Computed values

DFT-HSE06 gives MgInGaTe2Se2 (space group R3m) a calculated band gap of 1.88 eV. r2SCAN+rVV10 gives Pb2Se11 (space group P1) a calculated band gap of 1.15 eV. HSE06+D3 predicts that K2RuO2 (space group I4/mmm) has a calculated band gap of 0.75 eV. DFT-HSE06 gives Zn4In2As3I5 (space group Pmm2) a calculated band gap of 1.20 eV. r2SCANh predicts that Rb2LiTaO4 (space group Pca21) has a calculated band gap of 5.65 eV. DFT-HSE06 predicts that ordered CdSe0.25S0.75 (space group P-43m) has a calculated band gap of 1.90 eV. r2SCANh gives Zn3Zr2TiN6 (space group P31m) a calculated band gap of 2.77 eV. r2SCAN+rVV10 gives K2Ag2ThSe4 (space group C2/m) a calculated band gap of 1.49 eV. DFT-HSE06 gives GdLuO3 (space group C2) a calculated band gap of 5.29 eV. r2SCAN+U gives Bi5V3O15 (space group P1) a calculated band gap of 2.60 eV. DFT-HSE06 gives Sr2Bi2O5 (space group Pnma) a calculated band gap of 3.20 eV. DFT-r2SCAN gives Co3RuB5 (space group P-1) a calculated band gap of 0.00 eV. DD-r2SCANH predicts that MgBeS2 (space group Pna21) has a calculated band gap of 6.03 eV. r2SCAN+rVV10 predicts that dreyerite (bismuth orthovanadate) has a calculated band gap of 2.81 eV. DFT-HSE06 gives Dy2Ti2O7 (space group Fd-3m) (remark: 4f levels left out) a calculated band gap of 4.50 eV. DFT-r2SCAN gives ZnAl2Te4 (space group I-4) a calculated band gap of 2.16 eV. DFT-HSE06 gives ZnGaPS (space group Pmm2) a calculated band gap of 1.73 eV. HSE06+D3 gives GeSi4 (space group Pnma) a calculated band gap of 0.99 eV. Measurements on Si0.8Ge0.2 (alloy, amorphous) find an optical gap of 1.62 eV (film, hydrogenated (a-Si1-xGex:H), glow discharge). DFT-r2SCAN gives CsNi2P2 (space group I4/mmm) a calculated band gap of 0.00 eV. DFT-HSE06 predicts that ordered Sr0.5Ca0.5B6O4N4 (space group C2) has a calculated band gap of 6.07 eV. DFT-HSE06 predicts that Sc(OCN)(OH)2 (space group Cc) has a calculated band gap of 6.39 eV. DFT-HSE06 predicts that Cu10Mn2S7 (space group Cc) has a calculated band gap of 1.99 eV. DFT-HSE06 predicts that HgAl2S4 (space group Fd-3m) has a calculated band gap of 2.38 eV. DFT-r2SCAN gives RbNa2Sc(PO4)2 (space group P-3m1) a calculated band gap of 4.78 eV. DFT-HSE06 gives Ba3GeO4 (space group Pmn21) a calculated band gap of 3.54 eV. DFT-HSE06 gives brenkite (Ca2(CO3)F2) a calculated band gap of 7.39 eV. DFT-HSE06 predicts that CsSnSb (space group Pnma) has a calculated band gap of 1.86 eV. DD-RSH-CAM with spin-orbit coupling gives SnGeS2 (space group Pmn21) a calculated band gap of 1.08 eV. DFT-HSE06 gives MgAl3NOF12 (space group Cm) a calculated band gap of 4.45 eV. DFT-HSE06 gives ordered K0.5Na0.5Cu3S2 (space group Cm) a calculated band gap of 1.32 eV. G0W0 with spin-orbit coupling gives In6Te11Se4 (space group Cm) a calculated band gap of 1.69 eV. DFT-HSE06 predicts that alpha-krypton difluoride (space group I4/mmm) has a calculated band gap of 4.93 eV.